Calculated properties

| compound | system | functional | remark | result |
|---|---|---|---|---|
| gas-phase reaction BH2(NiPr2) → BH + HNiPr2 | - | CCSD(T)//PBE0-D3(BJ) | not checked against measurements; the saddle lies below the separated products | ΔH‡ (298 K), one step 433.3 kJ mol⁻¹ |
| In-Ga-Zn oxide (amorphous, 10:1:1 metal atomic ratio) | In atom (bonded to 6 O at 2.09 to 2.26 Å), sample 3, generated by quenching, no defect introduced | r2SCAN with semicore states | such values missed their lab check, which had only other elements; a learned potential made the glass | ¹¹⁵In nuclear quadrupole coupling constant (C_Q) 164 MHz |
| amorphous InGaZnO$_4$ with a low mass density of 5.53 g cm⁻³ | Zn atom (bonded to 5 O at 1.93 to 2.26 Å), sample 5, generated by quenching, no defect introduced | r²SCAN | such values missed their lab check; a learned potential made the glass | zinc-67 quadrupolar coupling C_Q 24.9 MHz; electric-field-gradient (EFG) asymmetry η 0.68 |
| CH$_2$NH$_2$⁺ + CH$_2$NH$_2$ + 2e⁻ channel in electron ionization of gaseous H$_2$NCH$_2$CH$_2$NH$_2$ | parent molecule: ethylenediamine | ωB97M-V//ωB97X-D3(BJ) | - | thermochemical threshold at 0 K 9.39 eV |
| splitting of CH$_2$NCH$_2$* into CH$_2$N* + CH$_2$* on the mixed hafnium/nitrogen-terminated HfN(100) surface | - | r2SCAN+rVV10//rev-vdW-DF2 | the same calculation in rev-vdW-DF2 missed its lab check; the program warned about an electronic state | activation barrier relative to the adsorbed reactant 0.84 eV |
| amorphous In-Ga mixed oxide with a molar In-to-Ga ratio of 1:2 | In atom (bonded to 6 O; 2.52 Å from the defect) at an O vacancy (charge +2; the missing O was bonded to 4 In; nearest metals In at 2.0 Å, In at 2.2 Å, In at 2.5 Å, Ga at 3.2 Å and In at 3.5 Å) | r²SCAN | such values missed their lab check, which had only other elements; a learned potential made the glass; includes a lasting rearrangement of the glass; the sign means little, as η is near 1 | ¹¹⁵In nuclear quadrupole coupling constant (C_Q) -284 MHz; electric-field-gradient (EFG) asymmetry η 0.93 |
| hydroxylated wurtzite ZnO(0001), with 5.6 bridging OH per nm² | reaction O-ZnEt* + N2O → O-Zn(OEt)* + N2 (oxidant's insertion; following O-H* + ZnEt2 → O-ZnEt* + C2H6; the grafted Zn is bonded to one O and one OH of the surface), 1.08 nm² cell | HSE06-D3(BJ)//r2SCAN+rVV10 | not checked against measurements; the polar slab has an unscreened field | E$_{ads}$ of the unreacted molecule (negative = bound) -0.29 eV; reaction energy after desorption of the gaseous product, relative to the separated reactants -2.82 eV; energy change from separated reactants to products still adsorbed on the surface -3.00 eV; desorption energy E$_{des}$ (gaseous product) 0.18 eV |
| gas-phase reaction [V(OH)4]2 → 2 V(OH)4 | - | a collision-limit estimate on ωB97M(2)//PBE0-D3(BJ) | not checked against measurements; a ground state's spin is unsure | log10 of an upper bound on the high-pressure rate constant in s⁻¹ at 200 °C 9.2; log10 of an upper bound on the high-pressure rate constant in s⁻¹ at 300 °C 11.2; log10 of an upper bound on the high-pressure rate constant in s⁻¹ at 400 °C 12.5 |
| hydroxylated α-cristobalite SiO$_2$(101) (single silanols, 4.9 OH/nm²) | Cl atom (in Cl3GeH2HfO3; bonded to Hf; accepting an H bond from O; one of 3 alike) of the adsorbed product of the step Ge-O-H* + HfCl4 → Ge-O-HfCl3* + HCl (earlier: GeCl4 binds at O-H and loses Cl as HCl, then H2O replaces the grafted group's Cl with OH, releasing HCl (three times)), adsorption density 0.61 nm⁻² | PBEsol ΔSCF on r2SCAN+rVV10 geometries | its lab check passed, but had no case like this; the product may have lower forms | binding energy E$_b$ of the chlorine 2p3/2 level with respect to the vacuum level of the surface without adsorbates (calibrated to one measured line) 204.57 eV |
| clean Mo(110) vs. amorphous SiO$_2$ with 4.1 OH/nm² | initial uptake of tetrakis(dimethylamido)molybdenum with no inhibitor, partial pressure of the precursor: 10 Pa | transition-state theory on optB88-vdW//r2SCAN+rVV10 (no better than guessing on published processes) | r2SCAN+rVV10 missed its lab check on sticking probabilities; first steps on ideal surfaces, not a film's selectivity; one patch of a glass that a learned potential made; the slab has a lower form; this approach missed its lab check on selectivity; uptake on Mo(110) may be too high; uptake on SiO2 may be too high | log10(R_Mo(110)/R_SiO$_2$) for uptake at 150 °C 0.0; log10(R_Mo(110)/R_SiO$_2$) for uptake at 250 °C 0.0; log10(R_Mo(110)/R_SiO$_2$) for uptake at 350 °C 0.0 |
| cyclic adsorbate cyclo[CH$_2$CH$_2$CH$_2$CH$_2$CH$_2$] on a W(110) slab | - | rev-vdW-DF2 | - | zero-point energy change on adsorption (ΔZPE) -0.07 eV; sum of net atomic Bader charges over the adsorbate -0.06 e; work function shift on adsorption at 1 adsorbate per 1.14 nm² -0.66 eV; highest harmonic wavenumber of the adsorbate 3000 cm⁻¹ |
| monoclinic (P21/c) Hf0.75Zr0.25O2 with La on 6.25% of the cation sites and compensating vacancies on 1.56% of the O sites | stress-free, one quasi-random Hf23Zr7La2O63 cell | HSE | not checked against measurements | calculated band-gap energy (counting any defect levels) 5.08 eV |
| gas-phase reaction AsMe2(OH) → AsMe2 + OH | - | ωB97M-V//PBE0-D3(BJ) | not checked against measurements | ΔH$_{diss}$(298 K) of the bond 350.8 kJ mol⁻¹; reaction Gibbs free energy at 298 K and 1 bar 306 kJ mol⁻¹; reaction Gibbs free energy at 500 K and 1 bar 275 kJ mol⁻¹; reaction Gibbs free energy at 700 K and 1 bar 245 kJ mol⁻¹ |
| single V atom on freestanding pristine monolayer WSe$_2$ in the 1H phase | - | HSE06+rVV10 on r2SCAN+rVV10 geometries | the same calculation in r2SCAN+rVV10 missed its lab check; a lower state that displaces an atom of the sheet isn't counted | E$_{bind}$ at the most favourable binding site, free-atom reference, positive when bound 1.25 eV |
| chd adsorbed on Si/Ti-terminated C54-TiSi2(131) (axes a < b < c) | chd: 1,3-cyclohexadiene | r2SCAN+rVV10//rev-vdW-DF2 | the same calculation in rev-vdW-DF2 missed its lab check | adsorption energy ΔE$_{ads}$ (exothermic negative) -1.94 eV; energy of formation from CH$_4$(g) and H$_2$(g) 5.46 eV |
| gas-phase reaction In(Me-amd) → In + Me-amd | Me-amd: N,N'-dimethylacetamidinato | a collision-limit estimate on r2SCAN-D4//PBE0-D3(BJ) | not checked against measurements; spin-orbit coupling is treated only roughly | log10 of an upper bound on the high-pressure rate constant in s⁻¹ at 200 °C -17.1; log10 of an upper bound on the high-pressure rate constant in s⁻¹ at 300 °C -11.3; log10 of an upper bound on the high-pressure rate constant in s⁻¹ at 400 °C -7.2 |